First-principles data

PBEsol+D4 run on Na3As in P63/mmc (remark: without LO-TO splitting) finished: highest Γ-point phonon frequency = 214 1/cm
DFT-PBEsol run on LiCo6In3Sb3 in P-6m2 finished: formation enthalpy = -0.1 eV atom⁻¹
DFT-PBE run on FePtNi6 in P4/mmm, [001] axis strained by +1.5%, remaining dimensions unchanged finished: average DOS within approximately ±0.2 eV of the Fermi level = 1.279 states/eV per atom, DOS spin polarization near E_F = -68.50 %, maximum atom-resolved spin moment = 2.894 Bohr magnetons, E_strain = 2.044 meV per atom, uniaxial stress (+ tensile, − compressive) = 3.945 GPa
SevenNet-0 (machine-learned potential) run on Pt2Ni2GeSi3 in Pm finished: mean atomic volume = 14 A^3/atom
DFT-PBE run on YCrO3 in R-3c finished: magnetization M = 0.0 μB/atom
DFT-PBE run on Ti2V2Si3Sn in Pm, in the unit cell of Ti2V2Si3Ge finished: theoretical bandgap energy = 0.0 eV
rev-vdW-DF2 run on NbWMo2S8 in Pmm2, -3% uniaxial strain along [010] finished: unit-cell edge length a = 3.216 angstrom, cell parameter along the b axis = 11.81 angstrom, c lattice constant = 5.572 angstrom, mass per unit volume = 5.690 g/cc, mean nearest-neighbour distance = 2.416 angstrom, shortest Nb–X distance (X in the first shell) = 2.441 angstrom
PBE+D3(BJ) run on SbB3N4 in Pmm2 finished: mean atomic volume = 13 A^3/atom
DFT (LDA) run on K4SbVO6 in P3 (remark: doubtful: it includes the strain energy of another functional's geometry) finished: formation enthalpy = -2.0 eV atom⁻¹
PET-OMAD-S+D3(BJ) (machine-learned potential) run on In6PAs4Sb in Pm, (001) biaxial strain, ε = -1% finished: E_strain = 1.902 meV per atom, direction-averaged in-plane stress σ_ip (positive for tension) = -1.122 GPa
PET-OMat-S (machine-learned potential) run on TlInAsBr in Fmmm, (100) plane strained biaxially by +2%, remaining dimensions unchanged finished: E_strain = 2.983 meV per atom, direction-averaged in-plane stress σ_ip (positive for tension) = 0.685 GPa
LAK run on NiCu4 in C2/m, (001) biaxial strain, ε = -1.5% finished: theoretical bandgap energy = 0.0 eV [experiment: unstrained Cu0.8Ni0.2 (alloy): band gap 0 eV (metallic, no gap)]